Calculated properties

amorphous Al56Si44 oxide by DFT (r2SCAN) (remark: a learned potential made the glass) → E_form -2.999 eV atom⁻¹
boron silicon magnesium oxide glass (Si/(B+Si+Mg) = 0.2, Mg/(B+Si+Mg) = 0.17) by r²SCAN+rVV10 (remark: a learned potential made the glass) → dens. 2.164 g/cm³, elastic modulus (E) 46.0 GPa, average number of nearest neighbors per cation 3.58, average bond distance 1.580 Å, E_form -2.68 eV atom⁻¹
Ge–Sb–P–Se glass (23 at.% Ge, 31 at.% Sb, 7 at.% P and 39 at.% Se) by r²SCAN with HSE06's shift (remark: a learned potential made the glass; this method failed a lab check: Tauc gap, between like materials) → theoretical optical band gap (Tauc) 0.489 eV
indium hafnium gallium tin oxide glass (Hf/(In+Hf+Ga+Sn) = 0.29, Ga/(In+Hf+Ga+Sn) = 0.21, Sn/(In+Hf+Ga+Sn) = 0.19) by r²SCAN with HSE06's shift (remark: a learned potential made the glass) → refractive index at a wavelength of 633 nm 2.026
gallium indium tungsten oxide glass (In/(Ga+In+W) = 0.31, W/(Ga+In+W) = 0.19) by r²SCAN+rVV10 (remark: a learned potential made the glass) → dens. 6.070 g/cm³, elastic modulus (E) 85.0 GPa, average number of nearest neighbors per cation 4.96, average bond distance 1.965 Å, E_form -2.00 eV atom⁻¹
Ge–S glass (15 at.% Ge and 85 at.% S) by r²SCAN+D3 (remark: a learned potential made the glass) → E_form -0.0877 eV atom⁻¹
zinc tin aluminum tungsten oxide glass (Sn/(Zn+Sn+Al+W) = 0.2, Al/(Zn+Sn+Al+W) = 0.16, W/(Zn+Sn+Al+W) = 0.14) by r²SCAN with HSE06's shift (remark: a learned potential made the glass) → theoretical optical band gap (Tauc) 3.47 eV, refractive index at a wavelength of 633 nm 1.958
Ge–Te–Se glass (38 at.% Ge, 35 at.% Te and 27 at.% Se) by r²SCAN+rVV10 (remark: a learned potential made the glass) → dens. 4.984 g/cm³, elastic modulus (E) 22.1 GPa, average coordination number 2.74, average bond distance 2.545 Å, E_form -0.0484 eV atom⁻¹
hafnium lanthanum oxide glass (La/(Hf+La) = 0.1) by DFT (r2SCAN) (remark: a learned potential made the glass) → static relative permittivity ε_r 19.4
gallium tin zinc aluminum oxide glass (Sn/(Ga+Sn+Zn+Al) = 0.26, Zn/(Ga+Sn+Zn+Al) = 0.2, Al/(Ga+Sn+Zn+Al) = 0.13) by r²SCAN+rVV10 (remark: a learned potential made the glass) → dens. 5.575 g/cm³, elastic modulus (E) 129 GPa, average number of nearest neighbors per cation 4.93, average bond distance 1.960 Å, E_form -2.02 eV atom⁻¹
aluminum silicon magnesium potassium oxide glass (Si/(Al+Si+Mg+K) = 0.27, Mg/(Al+Si+Mg+K) = 0.23, K/(Al+Si+Mg+K) = 0.21) by r²SCAN+rVV10 (remark: a learned potential made the glass) → dens. 2.571 g/cm³, elastic modulus (E) 72.4 GPa, average number of nearest neighbors per cation 4.84, average bond distance 2.142 Å, E_form -2.95 eV atom⁻¹
tin indium silicon oxide glass (In/(Sn+In+Si) = 0.27, Si/(Sn+In+Si) = 0.17) by r²SCAN+rVV10 (remark: a learned potential made the glass) → dens. 5.964 g/cm³, elastic modulus (E) 118 GPa, average number of nearest neighbors per cation 5.49, average bond distance 2.038 Å, E_form -1.95 eV atom⁻¹
Ge–Se–S glass (39 at.% Ge, 52.5 at.% Se and 8.5 at.% S) by r²SCAN+D3 (remark: a learned potential made the glass) → E_form -0.189 eV atom⁻¹
SiBON glass (36.7 at.% Si, 3.2 at.% B, 24 at.% O and 36.1 at.% N) by r²SCAN with HSE06's shift (remark: a learned potential made the glass) → theoretical optical band gap (Tauc) 4.66 eV, refractive index at a wavelength of 633 nm 1.835
ZrAlHfON glass (18.4 at.% Zr, 11.9 at.% Al, 8 at.% Hf, 43.8 at.% O and 17.9 at.% N) by r²SCAN+rVV10 (remark: a learned potential made the glass) → dens. 5.990 g/cm³, elastic modulus (E) 154 GPa, average number of nearest neighbors per cation 5.68, average bond distance 2.070 Å, E_form -2.92 eV atom⁻¹
glassy Ta–Mo (76 at.% Ta and 24 at.% Mo) by DFT (r2SCAN) (remark: a learned potential made the glass) → dens. 14.80 g/cm³, average coordination number 12.8, average bond distance 2.973 Å, E_form 0.160 eV atom⁻¹